First-principles data

InP (No. 166) by HSE06@PBE -> calculated lowest direct band-gap energy E$_{dir}$ 1.115 eV; vs lab value: InP (F-43m): band gap 1.3 eV (p-type)
SnS2 (Fd-3m), +0.5% biaxial strain in the (001) plane by SCAN -> calculated lowest direct band-gap energy E$_{dir}$ 1.465 eV; vs lab value: unstrained SnS2 (CdI2 type (C6), P-3m1): smallest direct gap 2.88 eV (direct transition, optical absorption)
Rb$_{2}$HgF$_{4}$ (No. 139) by HSE06@PBE -> calculated lowest direct band-gap energy E$_{dir}$ 5.306 eV
CsBrF$_{6}$ (No. 148) by RPBE -> calculated lowest direct band-gap energy E$_{dir}$ 4.111 eV
CaMgAsBr (Pmm2) by DFT-LDA -> calculated lowest direct band-gap energy E$_{dir}$ 1.105 eV
HgPbSe$_{2}$ (No. 156) by RPBE -> calculated lowest direct band-gap energy E$_{dir}$ 0.503 eV
InAl$_{2}$Sb$_{2}$As (No. 156), using the GaAl$_{2}$Sb$_{2}$As cell parameters by DFT (PBEsol) -> calculated lowest direct band-gap energy E$_{dir}$ 0.463 eV
beta-Zn$_{2}$V$_{2}$O$_{7}$ (No. 12) by DFT (PBEsol) -> calculated lowest direct band-gap energy E$_{dir}$ 2.161 eV
CaSO$_{4}$ (No. 216) by PBEsol+U -> calculated lowest direct band-gap energy E$_{dir}$ 5.182 eV
delta-HAlO$_{2}$ (No. 31) by GW (G0W0@PBE) -> calculated lowest direct band-gap energy E$_{dir}$ 8.357 eV
Ba2ZrTiO6 (P4/mmm), -1.6% biaxial strain in the (110) plane by DFT (PBE) -> calculated lowest direct band-gap energy E$_{dir}$ 2.338 eV
tetragonal ZrO$_{2}$ by BLYP -> calculated lowest direct band-gap energy E$_{dir}$ 3.932 eV; vs lab value: ZrO2 (tetragonal, P42/nmc): smallest direct gap 5.87 eV (film, nanostructure, 5 nm layers in Al2O3 nanolaminate, Al2O3 absorption subtracted, optical transmission and reflection)